First-principles data

At the ωB97M-V/SMD//B3LYP-D4 with no outer waters level, the aqueous conversion of [WO2(C2H3O2)2(OH)2]²⁻ (distorted octahedral, singlet, ligand bound by 2 carboxyl O) to [WO3(C2H3O2)2]²⁻ (octahedral, singlet, ligand bound by 3 carboxyl O) (balanced by liquid water; ligand, in any protonation state: acetate) (remark: not checked against measurements) shows a standard Gibbs energy change at 25 °C of 0.9 kJ mol⁻¹.

At the r2SCAN+rVV10 level, the reaction N-H* + N-AlMe2* → (N)2AlMe* + CH4 (later ligand exchange; following N-H* + AlMe3 → N-AlMe2* + CH4; the grafted Al is bonded to one N and one NH2 of the surface) on AlN(10-10) with full NH2 coverage of the surface Al sites and full H coverage of the surface N sites (one per site) (0.93 nm² surface cell) shows a Bader charge of the reacting Al atom at the transition state of 2.45 e and a Bader charge of the reacting C atom at the transition state of -0.57 e.

According to LAK + Boltzmann transport with a constant relaxation time, CaPtSi (P21/c) (r2SCAN structure, axes b < a < c) (remark: the same calculation in r2SCAN missed its lab check on Hall coefficients for a constant mean free path; a component's sign depends on the scattering that is assumed) has an ordinary RH at 295 K (low-field limit, directional average, negative if electron-like) of 7.40 ×10⁻¹⁰ m³/C.

At the transition-state theory on HSE06-D3(BJ)//r2SCAN+rVV10 level, the reaction Be (adatom) + Ga (top layer) → Be (top layer) + Ga (adatom) (an adatom's exchange into the top layer) on bare GaN(11-20) surface (1.14 nm² surface cell) (remark: not checked against measurements) shows a base-10 logarithm of the barrier-crossing rate constant in s⁻¹ at 700 °C of 9.3, a base-10 logarithm of the barrier-crossing rate constant in s⁻¹ at 900 °C of 9.9 and a base-10 logarithm of the barrier-crossing rate constant in s⁻¹ at 1100 °C of 10.4.

At the B2GP-PLYP-D3(BJ)//ωB97X-D3(BJ) level, the gas-phase dissociative electron attachment e⁻ + Si(OEt)3 → Si(OEt)2 + OEt⁻ (remark: not checked against measurements) shows an Eth (thermochemical, 0 K) of 1.25 eV.

According to RPBE on rescaled PBEsol geometries, the solute Si on the (0001) surface of Ru (P63/mmc) (unreconstructed, with the A step (close-packed, with a square microfacet), on the vicinal (01-19) surface with terraces 10.5 Å wide on average, between A and B steps in turn, one Si per 8.1 Å of step) (remark: not checked against measurements) has a step binding energy (most stable step site vs. most stable terrace site, positive if the step is favored) of 0.35 eV, a change in step energy per unit length on moving Si from the terrace to the step of -42 meV/Å, a log₁₀ of the step/terrace Boltzmann population ratio per site at 25 °C (lowest-energy site of each, dilute limit) of 5.9, a log₁₀ of the step/terrace Boltzmann population ratio per site at 200 °C (lowest-energy site of each, dilute limit) of 3.7 and a log₁₀ of the step/terrace Boltzmann population ratio per site at 400 °C (lowest-energy site of each, dilute limit) of 2.6.

According to ωB97X-D3(BJ), the transition state of the gas-phase silylation Pt(CH2CHCH2)2 + Si2H6 → Pt(CH2CHCH2)(SiH3) + SiH3CH2CHCH2 (singlet path, step 2 of 2) has a magnitude of the imaginary wavenumber of 233 cm⁻¹, a d(Pt–Si) of the additional bond between the reactants of 2.46 Å, a MBO of the extra Pt–Si bond between the two reactants of 0.52, a d(C–Si) of the additional bond between the reactants of 3.08 Å, a MBO of the extra C–Si bond between the two reactants of 0.15 and a sum of Hirshfeld charges on the atoms of the first reactant of 0.25 e.

At the scalar-relativistic r2SCAN level, an isolated neutral Tc–Lu atom pair (lowest electronic state found, positive when Lu carries the partial positive charge) shows a μ at 1.4 Å separation of 0.61 D, a μ at 1.5 Å separation of 1.12 D, a μ at 1.6 Å separation of 1.62 D, a μ at 1.8 Å separation of 0.83 D and a μ at 2 Å separation of 0.60 D.

According to r2SCAN + a Boltzmann size-effect model, NiCuSb2 (P-3m1) ((11-20) single crystal, in-plane transport perpendicular to [0001], fully diffuse surface scattering (p = 0)) (remark: not checked against measurements; its bulk resistivity comes from a calculation that missed its lab check) has a thin-film resistivity at 295 K and 5 nm thickness of 19.6 micro-ohm cm, a thin-film resistivity at 295 K and 10 nm thickness of 13.9 micro-ohm cm and a thin-film resistivity at 295 K and 20 nm thickness of 10.8 micro-ohm cm.

At the ωB97M-V//r2SCAN+rVV10 level, tetrakis(ethylmethylamido)hafnium adsorbed on amorphous Si3N4 with 4.3 NH2 and 4.3 NH per nm² (2.33 nm² cell) (remark: not checked against measurements; one patch of a glass that a learned potential made; the slab has a lower form) shows a molecular adsorption energy, E(surface + molecule) − E(surface) − E(molecule) of -1.38 eV.

At the PBE0-D3(BJ)//ωB97X-D3(BJ) level, the gas-phase dissociative electron attachment e⁻ + Se(NHMe)2 → Se(NHMe)⁻ + NHMe (remark: not checked against measurements) shows an Eth (thermochemical, 0 K) of 0.75 eV.

According to ωB97M-V//ωB97X-D3(BJ), the gas-phase dissociative ionization e⁻ + GaMe(OSiMe3) → GaMe⁺ + OSiMe3 + 2 e⁻ (remark: not checked against measurements) has an Eth (thermochemical, 0 K) of 10.82 eV.

At the scalar-relativistic Hartree-Fock level, an isolated neutral Cl–Sb atom pair (lowest state identified, atoms colliding head-on, vs. initial relative kinetic energy) (remark: not checked against measurements) shows a minimum interatomic separation R_min in a collision at 1 eV of 1.906 Å, a minimum interatomic separation R_min in a collision at 3 eV of 1.814 Å, a minimum interatomic separation R_min in a collision at 10 eV of 1.635 Å, a minimum interatomic separation R_min in a collision at 30 eV of 1.408 Å, a minimum interatomic separation R_min in a collision at 100 eV of 1.106 Å and a minimum interatomic separation R_min in a collision at 300 eV of 0.831 Å.

According to harmonic transition-state theory on optB88-vdW//rev-vdW-DF2, cyclo[CH(SiH3)CHCHCHCH]* → cyclo[CH(SiH2)CHCHCHCH]* + H* on Ni/Si-terminated NiSi(111) (remark: the same calculation in rev-vdW-DF2 missed its lab check on barriers; no saddle, as the path falls straight to the products) has a log10 kf(200 °C) in s⁻¹ of 8.6, a log10 kf(300 °C) in s⁻¹ of 9.3, a log10 kf(400 °C) in s⁻¹ of 9.9, a log₁₀(k_−1/s⁻¹), reverse step, per site with θ = 1 for each reacting adsorbate, T = 300 °C of 2.7 and a log10 of the reactive uptake coefficient per gas-surface collision at T = 300 °C of 0.0.

At the rev-vdW-DF2//r2SCAN+rVV10 level, the reaction 1/2 S2(g) → S(surface) on S-covered Mo(110) at a coverage of 10.7 S atoms/nm², starting from the clean surface (0.84 nm² surface cell) (remark: r2SCAN+rVV10 missed its lab check) shows an average ΔE of reaction over the coverage range from zero to the present coverage of -3.11 eV and an incremental reaction energy, averaged from 7.2 per nm² up to this coverage of -2.07 eV.

At the r2SCAN with a full core hole level, an O atom (neighbours Ga at 1.85 Å (which has 4 O), Zn at 2.00 Å (4 O), In at 2.11 Å (5 O)) in low-density a-InGaZnO4 (ρ = 4.75 g/cm³) (no defects, quench #1, broadening = 1 eV, energy calibrated to expt. ZnO peak) (remark: not checked against measurements; a learned potential made the glass) shows an O K-edge absorption cross section at the 1st of 3 peaks of 1.08 Mb, an oxygen K-edge photoabsorption cross section at peak 2 of 3 of 0.69 Mb and a maximum cross-section of the 3rd of 3 peaks in the O K-edge absorption spectrum of 0.65 Mb.